First-principles data

When rhombohedral cesium germanium tribromide in R3m is calculated with r2SCAN with spin-orbit coupling, the Rashba parameter at the conduction band minimum (r2SCAN) is 0.09 eV Å, the valence-band-edge Rashba constant calculated with r²SCAN is 0.40 eV Å and the ΔE_valley (VBM, r2SCAN) is 0.000 meV.